{"formula": "InN", "measured": "formation enthalpy -4.6 kcal/mol (wurtzite, 298 K)", "xc": "PET-OMat-S (machine-learned potential)", "E_f [eV atom⁻¹]": 0.03}
{"formula": "Mg4Au3In", "sg": "R-3m", "xc": "AM05", "remark": "doubtful: it includes the strain energy of another functional's geometry", "E_f [eV atom⁻¹]": -0.47}
{"formula": "PtAlIn3Ga", "sg": "I212121, #24", "xc": "MACE-MPA-0 (machine-learned potential)", "E_f [eV atom⁻¹]": -0.26}
{"formula": "CaMgTeSO8", "sg": "P3m1", "xc": "DFT-r2SCAN", "E_f [eV atom⁻¹]": -1.93}
{"formula": "SrCa2Ga9", "sg": "R-3m, #166", "xc": "WC", "remark": "doubtful: it includes the strain energy of another functional's geometry", "E_f [eV atom⁻¹]": -0.38}
{"formula": "W2Co3Ni3", "sg": "R32", "xc": "MACE-MPA-0 (machine-learned potential)", "E_f [eV atom⁻¹]": -0.01}
{"formula": "Ti3MoAl2", "sg": "Cmmm, #65", "xc": "PET-OMat-S (machine-learned potential)", "E_f [eV atom⁻¹]": -0.37}
{"formula": "InGa2Al2B3P8", "sg": "P2, #3", "xc": "DFT-PBEsol", "E_f [eV atom⁻¹]": -0.21}
{"formula": "Na2LaYTe2S2", "sg": "P2/m, #10", "xc": "optB88-vdW", "remark": "doubtful: it includes the strain energy of another functional's geometry", "E_f [eV atom⁻¹]": -1.72}
{"formula": "AuCu4Mg2Zn2", "sg": "Imm2, #44", "xc": "WC", "remark": "doubtful: it includes the strain energy of another functional's geometry", "E_f [eV atom⁻¹]": -0.14}
{"formula": "SrPbHf2O6", "sg": "Cm, #8", "xc": "DFT-r2SCAN", "E_f [eV atom⁻¹]": -3.16}
{"formula": "MgNiSi", "sg": "P4/nmm", "xc": "PET-OMat-S (machine-learned potential)", "E_f [eV atom⁻¹]": -0.39}
{"formula": "CdSn4Te5", "sg": "I4, #79", "xc": "PET-OMAD-S (machine-learned potential)", "E_f [eV atom⁻¹]": -0.29}
{"formula": "La2YMn4Sn4", "sg": "Immm, #71", "xc": "DFT-PBEsol", "remark": "not the ground state", "E_f [eV atom⁻¹]": -0.27}
{"formula": "LiHg2InS4", "sg": "Pmn21, #31", "xc": "DFT-HSE06", "E_f [eV atom⁻¹]": -0.66}
{"formula": "NbPt2S3Te3", "sg": "Cm, #8", "xc": "r²SCAN+rVV10", "E_f [eV atom⁻¹]": -0.46}
{"formula": "Np2Pd2In", "sg": "P4/mbm, #127", "xc": "DFT-PBEsol", "remark": "not the ground state", "E_f [eV atom⁻¹]": 0.03}
{"formula": "Hf5Zn3", "sg": "P4/mmm", "xc": "DFT-r2SCAN", "E_f [eV atom⁻¹]": -0.21}
{"formula": "In3Ga3Se4Te2", "sg": "Cm, #8", "xc": "r²SCAN+D3(BJ)", "E_f [eV atom⁻¹]": -0.56}
{"formula": "TiCo3Ni5", "sg": "Imm2, #44", "xc": "DFT-PBEsol", "E_f [eV atom⁻¹]": -0.14}
{"formula": "In5GeS4", "sg": "I4/m, #87", "xc": "DFT-r2SCAN", "E_f [eV atom⁻¹]": -0.49}
{"formula": "BeCdSe2", "sg": "Pmn21, #31", "xc": "DFT (LDA)", "remark": "doubtful: it includes the strain energy of another functional's geometry", "E_f [eV atom⁻¹]": -0.62}
{"formula": "Y3PdAg2", "sg": "P4/mmm, #123", "xc": "DFT-r2SCAN", "E_f [eV atom⁻¹]": -0.53}
{"formula": "ZrV3C4", "sg": "R-3m, #166", "xc": "DFT-PBEsol", "E_f [eV atom⁻¹]": -0.55}